Calculated properties

We ran r2SCAN+rVV10 on Sn-doped Sr5Ti4O13 (Ruddlesden-Popper phase, 1 Ti replaced per 2 formula units) (fully relaxed, space group C2) (remark: not checked against measurements) and found that its ⟨Sr–X⟩ bond length is 2.707 Å, its shortest Sr–X bond (X = any bonded atom) is 2.467 Å, its effective coordination number of Sr is 10.2, its maximum displacement of strontium atoms from their ideal sites is 0.08 Å, its ⟨Ti–X⟩ bond length is 1.954 Å and its shortest Ti–X bond (X = any bonded atom) is 1.924 Å.